Computed values

Compound, System, Method, Remark, Result
C_i near the SiO2/4H-SiC interface on the polar c-plane faces, "1.0 Å into the amorphous SiO2 from interface 1, the Si face, (0001), of 4H-SiC against SiO2, bonded to 1 H + 1 O + 1 Si at charge +2, bonded to 1 O + 3 Si at charge -2", HISS, one site in one model; a metastable level in HSE06; the defect moves or rebonds away from this site; the same calculation in HSE06 missed its lab check, transition level above valence band of 4H-SiC (+2/+1) 0.86 eV; transition level above valence band of 4H-SiC (+1/0) 0.19 eV
adsorbate-free Si(001)-(2×1), "reaction Ge2H6(g) → Ge2H5* + H* (dissociative adsorption) at the two atoms of one dimer (bare Ge and bare Ge), 2.36 nm² slab cell", RPBE//r²SCAN+rVV10, not checked against measurements, adsorption energy before reaction (negative if bound) 0.07 eV; reaction energy (from the separated reactants to the product) -1.09 eV
B-substituted wurtzite Al0.67Sc0.33N (16.7% cation-site substitution), "biaxially strained (-1%) (0001) film, single Al24Sc16B8N48 SQS, coherent polarization reversal through the layered hexagonal phase", PBEsol, the same calculation in r2SCAN+rVV10 missed its lab check; real films switch at far lower fields, intrinsic coercive field from the path's steepest slope (forward) 34.4 MV/cm; intrinsic coercive field from the path's steepest slope (backward) 21.2 MV/cm
Ta replacing a host Nb atom at the 180° domain wall lying in the (11-20) plane of ferroelectric LiNbO3 (R3c), "Y wall, defect charged 0, at (0.5, 0.5, 0.5) of the rhombohedral cell of the unpolarized parent, 82 Å² of wall for each defect", PBEsol on r²SCAN+rVV10 geometries, not checked against measurements, barrier for the wall to step through the defect (easier direction) 0.139 eV; barrier for the wall to step through the defect (harder direction) 0.141 eV; highest overall climb for the wall to pass the defect (easier direction) 0.208 eV; highest overall climb for the wall to pass the defect (harder direction) 0.209 eV; barrier for the same area of wall without the defect 0.172 eV
atomic bromine adsorbed as a layer on Si-terminated tetragonal WSi2(112), simulation cell of 1.24 nm² in the surface plane, RPBE//rev-vdW-DF2, not checked against measurements; the surface itself rearranges, "mean formation energy per adsorbate (5.6 per nm², against Br2(g)) -1.48 eV; mean formation energy per adsorbate (6.4 per nm², against Br2(g)) -1.34 eV; mean formation energy per adsorbate (8.0 per nm², against Br2(g)) -1.12 eV; mean formation energy per adsorbate (9.6 per nm², against Br2(g)) -0.89 eV"
single scandium adatom on suspended monolayer MoTe2 (1H polytype) without defects, TS for passing through the sheet, r²SCAN+rVV10, -, distance from the sheet's mid-plane 2.31 Å; Bader charge of Sc 1.44 e; Hirshfeld moment of Sc 0.01 μB; net spin moment 1 μB; shortest Sc-Te distance 2.57 Å; shortest Sc-Mo distance 2.71 Å
bare (110) face of tungsten, "bis(ethylbenzene)molybdenum adsorbed on a full inhibitor layer of butanal (bound by butanal → C4H7O* + ½ H2; 4.0 per nm²), lateral cell area: 1.48 nm²", transition-state theory on optB88-vdW//r²SCAN+rVV10, not checked against measurements; with estimated vibrations, Arrhenius activation energy of molecular desorption (250 °C) 0.91 eV; log10 of the rate constant of molecular desorption in s⁻¹ (150 °C) 7.6; log10 of the rate constant of molecular desorption in s⁻¹ (250 °C) 9.7; log10 of the rate constant of molecular desorption in s⁻¹ (350 °C) 11.1
single Ge-for-Al substitution in the terminating Al plane of Al3Ti(110), -, RPBE on rescaled rev-vdW-DF2 geometries, the same calculation in rev-vdW-DF2 missed its lab check on pure metals, "substitution energy (Ge taken from solid Ge, Al returned to solid Al) -0.45 eV; segregation energy (from the like site 5.4 Å deep, negative if this site is favored) -0.45 eV"
decomposition of surface-bound CHCC to surface-bound CCC and hydrogen adatom on Ru(10-15), -, harmonic transition-state theory on RPBE//rev-vdW-DF2, -, "log10 of the forward rate constant in s⁻¹ (200 °C) 0.3; log10 of the forward rate constant in s⁻¹ (300 °C) 2.6; log10 of the forward rate constant in s⁻¹ (400 °C) 4.2; log10 of the backward rate constant in s⁻¹ (300 °C, per site at unit coverages) 5.3"
a-Si3N4 with 4.3 NH2/nm² and 4.3 NH/nm², "reaction Mo(CO)6 → Mo(CO)5* + CO at a full inhibitor layer of 2,2,6,6-tetramethyl-3,5-heptanedione (enol) (bound by Hthd + NH2* → C11H19O2* + NH3; 1.7 per nm²), less one molecule per cell,, 10 Pa gas pressure, 1.16 nm² cell", transition-state theory on ωB97M-V//r²SCAN+rVV10, not checked against measurements; its edge-sharing tetrahedra may be unusually reactive; one patch of a glass that a learned potential made; the reference layer relaxed to a lower form; the slab has a lower form; with estimated vibrations, "log10 of the net rate per site in s⁻¹, ignoring competing reactions (150 °C) -6.6; log10 of the net rate per site in s⁻¹, ignoring competing reactions (250 °C) -5.4; log10 of the net rate per site in s⁻¹, ignoring competing reactions (350 °C) -4.6"
one F atom replacing one O atom in amorphous In-Ga-Zn oxide (In:Ga:Zn atomic ratio 3:2:1), "E_F = E_CBM, chemical potentials from ½F2 and ½O2, O site with bonds of 1.88 Å to Ga, 1.98 Å to Zn, and 2.36 and 2.58 Å to In before substitution", r2SCAN, a learned potential made the glass; not checked against measurements; one site in one model, formation energy (charge +1) -0.92 eV
"In-Ga-Zn oxide (amorphous, 4:2:3 metal atomic ratio)", "O atom (bonded to 2 In and 2 Zn; 3.91 Å from the defect) at interstitial H (charge -1; as H on metal; nearest metals In at 1.9 Å, In at 1.9 Å, Ga at 2.8 Å, Ga at 2.9 Å and In at 3.2 Å)", HSE06 on r²SCAN geometries, such values missed their lab check; a learned potential made the glass; usually not the lowest form at this charge, quadrupole coupling C_Q of ¹⁷O -1.04 MHz